Computed values

amorphous oxide with a metal composition of In:Ga:Zn = 1:3:6, O atom (bonded to 1 In and 2 Zn at 1.92 to 2.02 Å), defect-free, quenched sample 7 / r2SCAN with semicore states (remark: such values missed their lab check; a learned potential made the glass) / quadrupole coupling C_Q of ¹⁷O: 5.52 MHz
amorphous In₂O₃, O atom (bonded to 3 In; to 4 In without the defect; 2.39 Å from the defect) at an O vacancy (charge +2; the missing O was bonded to 4 In; nearest metals In at 2.1 Å, In at 2.1 Å, In at 2.6 Å, In at 3.0 Å and In at 3.5 Å) / r2SCAN (remark: such values missed their lab check; a learned potential made the glass) / quadrupole coupling C_Q of ¹⁷O: 4.41 MHz / field-gradient asymmetry η: 0.13
InGaZnO₄ quenched into the amorphous state at 270 K ps⁻¹, O atom (neighbours Ga at 1.85 Å (which has 2 O), Ga at 1.92 Å (5 O), In at 2.16 Å (6 O); 2.54 Å from the defect) at an O vacancy with one H 2.7 Å away (charge -1; as H on metal; the missing O was bonded to 1 In, 1 Ga and 1 Zn; the metals nearest to the vacant site are In at 1.3 Å, Ga at 1.6 Å, Zn at 2.7 Å, In at 3.1 Å and Ga at 3.4 Å) / HSE06 on r2SCAN geometries (remark: such values missed their lab check; a learned potential made the glass; metals trap two of the electrons, and in HSE06 such forms are almost never as stable as charge +1; the sign means little, as η is near 1) / quadrupole coupling C_Q of ¹⁷O: 4.49 MHz / field-gradient asymmetry η: 0.88
amorphous Ga₂O₃, O atom (bonded to 3 Ga; 2.98 Å from the defect) at interstitial H (charge -1; as a hydroxyl; nearest metals Ga at 2.5 Å, Ga at 2.5 Å, Ga at 2.7 Å, Ga at 3.2 Å and Ga at 3.2 Å) / HSE06 on r2SCAN geometries (remark: such values missed their lab check; a learned potential made the glass; metals trap two of the electrons) / quadrupole coupling C_Q of ¹⁷O: 5.58 MHz